Within GGA-PBEsol, Cu$_{Mg}$ in MgCaBa in No. 107 (on 1 of 9 sublattice sites) is found to have a substitution energy of 0.46 eV.